Compound & Symmetry & Method & Ge 4p orbital occupancy per atom & Barycentre of the filled part of the Ge 4p band referenced to the Fermi energy [eV] \\
\hline
Pd$_2$ZrGe (palladium zirconium germanide) & Cmcm & r²SCAN & 3.0 & -3.86 \\